{"compound": "Hf2TeSH2Br2", "space_group": "Pm", "method": "DFT-LDA", "remark": "doubtful: it includes the strain energy of another functional's geometry", "formation enthalpy [eV/atom]": -1.29}
{"compound": "BaHg2", "space_group": "Imma", "method": "HSE", "remark": "doubtful: it includes the strain energy of another functional's geometry", "formation enthalpy [eV/atom]": -0.54}
{"compound": "WPtS3Te", "space_group": "P3m1", "method": "LAK", "remark": "doubtful: it includes the strain energy of another functional's geometry", "formation enthalpy [eV/atom]": -0.32}
{"compound": "Tl2BiSbO8", "space_group": "Immm", "method": "MS1", "formation enthalpy [eV/atom]": -0.91}
{"compound": "HfSe", "space_group": "P6_3/mmc", "method": "SOGGA", "formation enthalpy [eV/atom]": -1.23}
{"compound": "TiSn2Pt2Se10", "space_group": "P3m1", "method": "rev-vdW-DF2", "formation enthalpy [eV/atom]": -0.50}
{"compound": "WOBr4 (tungsten(VI) oxytetrabromide)", "space_group": "I4", "method": "HSE", "remark": "doubtful: it includes the strain energy of another functional's geometry", "formation enthalpy [eV/atom]": -0.93, "experiment": "formation enthalpy -130.1 kcal/mol (298 K)"}
{"compound": "EuAuBi", "space_group": "P6_3/mmc", "method": "SevenNet-0 (machine-learned potential)", "formation enthalpy [eV/atom]": -0.72}
{"compound": "NbSiC2", "space_group": "R3m", "method": "RPA@r²SCAN", "formation enthalpy [eV/atom]": 0.12}
{"compound": "Mo3Ni2AgAl15", "space_group": "Cm", "method": "HSE", "remark": "doubtful: the cell isn't fully relaxed", "formation enthalpy [eV/atom]": -0.09}
{"compound": "ZrSnS4", "space_group": "Imm2", "method": "MACE-MPA-0 (machine-learned potential)", "remark": "doubtful: it includes the strain energy of another functional's geometry", "formation enthalpy [eV/atom]": -0.90}
{"compound": "Lu3Pb7", "space_group": "Cmmm", "method": "PET-OMat-S (machine-learned potential)", "formation enthalpy [eV/atom]": -0.24}
{"compound": "SnSb (tin antimonide)", "space_group": "Pmna", "method": "GGA-PBEsol", "formation enthalpy [eV/atom]": 0.03}
{"compound": "CuCdGe2As4", "space_group": "I-4", "method": "r²SCAN", "formation enthalpy [eV/atom]": -0.07}
{"compound": "LaCuSe3", "space_group": "R-3c", "method": "r²SCAN", "formation enthalpy [eV/atom]": -1.16}
{"compound": "KAg3CdC6N6", "space_group": "P312", "method": "SevenNet-0 (machine-learned potential)", "formation enthalpy [eV/atom]": 0.16}
{"compound": "AlP (aluminium phosphide)", "space_group": "P6_3/mmc", "method": "HSE", "formation enthalpy [eV/atom]": -0.42, "experiment": "AlP (F-43m): formation enthalpy -166.5 kJ/mol (single crystal, 298 K)"}
{"compound": "CrCo4Ga3", "space_group": "Pmmm", "method": "r²SCAN", "remark": "doubtful", "formation enthalpy [eV/atom]": -0.14}
{"compound": "Ca4As2HBr", "space_group": "R-3m", "method": "r²SCAN", "formation enthalpy [eV/atom]": -1.40}
{"compound": "Ni5BiIn9", "space_group": "P31m", "method": "r²SCAN+rVV10", "formation enthalpy [eV/atom]": -0.02}
{"compound": "Ge2SnS3", "space_group": "P-3m1", "method": "r²SCAN", "formation enthalpy [eV/atom]": -0.22}
{"compound": "ZrCu2Sn", "space_group": "P63/mmc", "method": "OFR2", "formation enthalpy [eV/atom]": -0.31}
{"compound": "PbGe2H6", "space_group": "C2/m", "method": "OFR2", "remark": "doubtful: it includes the strain energy of another functional's geometry", "formation enthalpy [eV/atom]": 0.28}
{"compound": "Y5As4Te", "space_group": "Immm", "method": "r²SCAN", "formation enthalpy [eV/atom]": -1.82}